First-principles data

When aqueous HF$_{2}$⁻-induced Ge–Ge bond cleavage in Ge(OGeH$_{3}$)$_{2}$(GeH$_{3}$)–GeH$_{3}$, a cluster model for germanium beneath its native oxide (direct mechanism with no adduct intermediate, 3 additional explicit waters, etchant concentration 1 mol/L) is calculated with ωB97M-V/SMD//B3LYP-D4 (remark: this method missed its lab check), the G(reactant complex) − G(separated reactants) at 25 °C is 23.4 kJ/mol, the free energy of the first intermediate with respect to the isolated reactants, bond cleaved and a new group attached to the central atom, 25 °C is 102.6 kJ/mol, the Gibbs energy change from the separated reactants to transition state 2 (formation of the Ge–F bond accompanied by hydrogen transfer) at 25 °C is 114.9 kJ/mol, the Gibbs free energy of the second intermediate (bond cleaved, new group on the central atom) relative to the separated reactants at 25 °C is 108.5 kJ/mol and the Gibbs free energy change from the separated reactants to the product complex at 25 °C is -10.2 kJ/mol.

When AlAs (F-43m) with Mg on 6.25% of the Al sites (1.4×10²¹ cm⁻³) (periodic array of neutral dopants, at the undoped r2SCAN lattice, no spin-orbit coupling) is calculated with TASK on r2SCAN geometries (remark: not checked against measurements), the ε$_{v}$ − ε$_{F}$ is 0.189 eV and the conduction band minimum relative to the Fermi level is 2.622 eV.